First-principles data

[the learned potential PET-MAD, at its own relaxed structure and not DFT's] trigonal LaHfTaO6 (P312, trigonal): volume V after geometry optimisation with a machine-learned force field = 14.27 Å³/atom, formation energy from a machine learning potential at its own optimized geometries = -3.576 eV atom⁻¹, machine-learned force field energy above the hull of competing phases at MLFF-optimised geometries = 46 meV/atom
[the learned potential PET-MAD, at its own relaxed structure and not DFT's] tetragonal LiMg5As2N2 (P4/mmm, tetragonal): volume V after geometry optimisation with a machine-learned force field = 14.45 Å³/atom, formation energy from a machine learning potential at its own optimized geometries = -0.815 eV atom⁻¹, machine-learned force field energy above the hull of competing phases at MLFF-optimised geometries = 74 meV/atom
[the learned potential PET-OMATPES, at its own relaxed structure and not DFT's] monoclinic NaV2SiO6 (C2, monoclinic): volume V after geometry optimisation with a machine-learned force field = 11.42 Å³/atom, formation energy from a machine learning potential at its own optimized geometries = -2.648 eV atom⁻¹, machine-learned force field energy above the hull of competing phases at MLFF-optimised geometries = 34 meV/atom
[the learned potential PET-MAD, at its own relaxed structure and not DFT's] tetragonal Th2OsN4 (I4/mmm, tetragonal): volume V after geometry optimisation with a machine-learned force field = 14.26 Å³/atom, formation energy from a machine learning potential at its own optimized geometries = -1.233 eV atom⁻¹, machine-learned force field energy above the hull of competing phases at MLFF-optimised geometries = 12 meV/atom
[the learned potential PET-OMATPES, at its own relaxed structure and not DFT's] monoclinic UO3H3Cl (Cm, monoclinic): volume V after geometry optimisation with a machine-learned force field = 12.21 Å³/atom, formation energy from a machine learning potential at its own optimized geometries = -1.902 eV atom⁻¹, machine-learned force field energy above the hull of competing phases at MLFF-optimised geometries = 65 meV/atom
[the learned potential PET-OMATPES, at its own relaxed structure and not DFT's] Be4V2O9 (P-4): volume V after geometry optimisation with a machine-learned force field = 10.80 Å³/atom, formation energy from a machine learning potential at its own optimized geometries = -2.592 eV atom⁻¹, machine-learned force field energy above the hull of competing phases at MLFF-optimised geometries = 119 meV/atom
[the learned potential PET-MAD, at its own relaxed structure and not DFT's] triclinic Tl6HfI10 (P-1, triclinic): volume V after geometry optimisation with a machine-learned force field = 47.77 Å³/atom, formation energy from a machine learning potential at its own optimized geometries = -0.834 eV atom⁻¹, machine-learned force field energy above the hull of competing phases at MLFF-optimised geometries = 37 meV/atom
[the learned potential PET-MAD, at its own relaxed structure and not DFT's] orthorhombic KAg4Cl2 (Cmmm, orthorhombic): volume V after geometry optimisation with a machine-learned force field = 22.80 Å³/atom, formation energy from a machine learning potential at its own optimized geometries = -0.696 eV atom⁻¹, machine-learned force field energy above the hull of competing phases at MLFF-optimised geometries = 132 meV/atom
[the learned potential PET-MAD, at its own relaxed structure and not DFT's] orthorhombic HfPtCu (Pnma, orthorhombic): volume V after geometry optimisation with a machine-learned force field = 16.21 Å³/atom, formation energy from a machine learning potential at its own optimized geometries = -0.775 eV atom⁻¹, machine-learned force field energy above the hull of competing phases at MLFF-optimised geometries = 47 meV/atom
[the learned potential PET-OMATPES, at its own relaxed structure and not DFT's] tetragonal Sr3V2Re2O12 (P4/mmm, tetragonal): volume V after geometry optimisation with a machine-learned force field = 12.09 Å³/atom, formation energy from a machine learning potential at its own optimized geometries = -2.551 eV atom⁻¹, machine-learned force field energy above the hull of competing phases at MLFF-optimised geometries = 31 meV/atom
[the learned potential PET-MAD, at its own relaxed structure and not DFT's] tetragonal Li3Zn2Bi2 (I-42d, tetragonal): volume V after geometry optimisation with a machine-learned force field = 21.46 Å³/atom, formation energy from a machine learning potential at its own optimized geometries = -0.276 eV atom⁻¹, machine-learned force field energy above the hull of competing phases at MLFF-optimised geometries = 126 meV/atom
[the learned potential PET-OMATPES, at its own relaxed structure and not DFT's] monoclinic Li3NiSbO5 (C2/m, monoclinic): volume V after geometry optimisation with a machine-learned force field = 9.42 Å³/atom, formation energy from a machine learning potential at its own optimized geometries = -1.823 eV atom⁻¹, machine-learned force field energy above the hull of competing phases at MLFF-optimised geometries = 67 meV/atom
[the learned potential PET-OMATPES, at its own relaxed structure and not DFT's] AgV2O5 (P4/n): volume V after geometry optimisation with a machine-learned force field = 15.06 Å³/atom, formation energy from a machine learning potential at its own optimized geometries = -2.009 eV atom⁻¹, machine-learned force field energy above the hull of competing phases at MLFF-optimised geometries = 104 meV/atom
[the learned potential PET-MAD, at its own relaxed structure and not DFT's] trigonal AlSb2Se3 (P-3m1, trigonal): volume V after geometry optimisation with a machine-learned force field = 28.53 Å³/atom, formation energy from a machine learning potential at its own optimized geometries = -0.476 eV atom⁻¹, machine-learned force field energy above the hull of competing phases at MLFF-optimised geometries = 74 meV/atom
[the learned potential PET-MAD, at its own relaxed structure and not DFT's] cubic Pa3Sn4 (I-43d, cubic): volume V after geometry optimisation with a machine-learned force field = 27.37 Å³/atom, formation energy from a machine learning potential at its own optimized geometries = -0.285 eV atom⁻¹, machine-learned force field energy above the hull of competing phases at MLFF-optimised geometries = 162 meV/atom
[the learned potential PET-OMATPES, at its own relaxed structure and not DFT's] orthorhombic MnZrSe3 (Fddd, orthorhombic): volume V after geometry optimisation with a machine-learned force field = 24.10 Å³/atom, formation energy from a machine learning potential at its own optimized geometries = -1.300 eV atom⁻¹, machine-learned force field energy above the hull of competing phases at MLFF-optimised geometries = 27 meV/atom
[the learned potential PET-MAD, at its own relaxed structure and not DFT's] cubic Li2CuSb (F-43m, cubic): volume V after geometry optimisation with a machine-learned force field = 15.55 Å³/atom, formation energy from a machine learning potential at its own optimized geometries = -0.480 eV atom⁻¹, machine-learned force field energy above the hull of competing phases at MLFF-optimised geometries = 32 meV/atom
[the learned potential PET-MAD, at its own relaxed structure and not DFT's] monoclinic Na2Pd5O11 (Cm, monoclinic): volume V after geometry optimisation with a machine-learned force field = 14.06 Å³/atom, formation energy from a machine learning potential at its own optimized geometries = -0.694 eV atom⁻¹, machine-learned force field energy above the hull of competing phases at MLFF-optimised geometries = 65 meV/atom
[the learned potential PET-MAD, at its own relaxed structure and not DFT's] cubic Hf6Ir16Be7 (Fm-3m, cubic): volume V after geometry optimisation with a machine-learned force field = 14.26 Å³/atom, formation energy from a machine learning potential at its own optimized geometries = -0.694 eV atom⁻¹, machine-learned force field energy above the hull of competing phases at MLFF-optimised geometries = 157 meV/atom
[the learned potential PET-OMat, at its own relaxed structure and not DFT's] tetragonal NdAg5As2 (P4/nmm, tetragonal): volume V after geometry optimisation with a machine-learned force field = 19.88 Å³/atom, formation energy from a machine learning potential at its own optimized geometries = -0.374 eV atom⁻¹, machine-learned force field energy above the hull of competing phases at MLFF-optimised geometries = 11 meV/atom
[the learned potential PET-MAD, at its own relaxed structure and not DFT's] Ba3CuBeO5 (P21/m): volume V after geometry optimisation with a machine-learned force field = 17.80 Å³/atom, formation energy from a machine learning potential at its own optimized geometries = -2.422 eV atom⁻¹, machine-learned force field energy above the hull of competing phases at MLFF-optimised geometries = 70 meV/atom
[the learned potential PET-MAD, at its own relaxed structure and not DFT's] orthorhombic RbPbCl3 (Cmmm, orthorhombic): volume V after geometry optimisation with a machine-learned force field = 28.62 Å³/atom, formation energy from a machine learning potential at its own optimized geometries = -1.674 eV atom⁻¹, machine-learned force field energy above the hull of competing phases at MLFF-optimised geometries = 94 meV/atom
[the learned potential PET-MAD, at its own relaxed structure and not DFT's] monoclinic Y2Pt3Al (P21/m, monoclinic): volume V after geometry optimisation with a machine-learned force field = 19.76 Å³/atom, formation energy from a machine learning potential at its own optimized geometries = -1.258 eV atom⁻¹, machine-learned force field energy above the hull of competing phases at MLFF-optimised geometries = 58 meV/atom
[the learned potential PET-OMATPES, at its own relaxed structure and not DFT's] rhombohedral UO3H3Br (R3m, rhombohedral): volume V after geometry optimisation with a machine-learned force field = 12.08 Å³/atom, formation energy from a machine learning potential at its own optimized geometries = -1.804 eV atom⁻¹, machine-learned force field energy above the hull of competing phases at MLFF-optimised geometries = 91 meV/atom